Computed values

Formula & Space group & Case & Functional & Result \\
\hline
hexagonal LaH3O3 & P63/m & neutral Li interstitial, 28-atom cell, from the pure elements & MACE-MPA-0 (machine-learned potential) & defect formation energy -0.48 eV \\
Pb8Cd2SeS5Te4 & Cm & - & PBEsol & energy of formation -0.44 eV per atom \\
Mn2FePt3Ni6 & P4/mmm & - & SOGGA & density of states within about 0.4 eV of the Fermi level 0.935 states/eV per atom; spin polarisation near the Fermi level -5.96 %; largest spin moment on one atom 3.370 μB \\
tetragonal Mg$_{3}$Pd$_{2}$Pt & P4/mmm & Li dopant on a Pd site, 12.5% Li-doped & r²SCAN & density of states within about 0.4 eV of the Fermi level 0.299 states/eV per atom \\